Calculated properties

compound; symmetry; system; theory; remark; result
NASICON-type KSn2P3O12; -; n-type conduction; r²SCAN with spin–orbit coupling; -; "Seebeck coefficient (1e+18 cm⁻³ doping, 600 K) -504 uV/K; Seebeck coefficient (1e+19 cm⁻³ doping, 600 K) -308 uV/K; Seebeck coefficient (1e+20 cm⁻³ doping, 600 K) -132 uV/K"
CuZr4P; P4/mcc; -; r2SCAN; -; "vibrational free energy F_vib at T = 50 K 31 meV atom⁻¹; vibrational free energy F_vib at T = 100 K 28 meV atom⁻¹; vibrational free energy F_vib at T = 200 K 10 meV atom⁻¹; vibrational free energy F_vib at T = 298 K -18 meV atom⁻¹; vibrational free energy F_vib at T = 600 K -149 meV atom⁻¹; vibrational free energy F_vib at T = 1000 K -381 meV atom⁻¹"
NbIrBa2O6; Fm-3m; -; r2SCAN; -; "strongest infrared line wavenumber 532 1/cm; intensity of the strongest infrared line 7929 km/mol; total IR intensity 14107 km/mol; frequency of the highest polar LO mode 701 1/cm"
SnMgAg2S4; I-4; -; r2SCAN; without LO-TO splitting; highest-frequency Γ mode without LO–TO splitting 349 1/cm
SiTe2; I-42d; electrons; HSE06 with spin–orbit coupling; -; "Seebeck coefficient (1e+18 cm⁻³ doping, 300 K) -448 uV/K; Seebeck coefficient (1e+19 cm⁻³ doping, 300 K) -259 uV/K; Seebeck coefficient (1e+20 cm⁻³ doping, 300 K) -103 uV/K; Seebeck coefficient (1e+21 cm⁻³ doping, 300 K) -25 uV/K"
AlGaZnTe2Se2; P1; -; r²SCAN with spin–orbit coupling; -; Seebeck coefficient S of the undoped material at 900 K -150 uV/K
Al2TeS2; I41md; at 600 K; r²SCAN+rVV10; -; "cubic anharmonicity of the forces at classical thermal amplitudes as a percentage of the harmonic term 24; percentage of the inverse lifetime of heat-carrying phonons due to four-phonon collisions 15; percent of lattice heat conduction due to interband phonon tunneling 6"
Mn2AlCr3S8; R-3m; -; r2SCAN; -; "Mn-projected mean phonon frequency 175 1/cm; Al-projected mean phonon frequency 279 1/cm; Cr-projected mean phonon frequency 236 1/cm; S-projected mean phonon frequency 268 1/cm"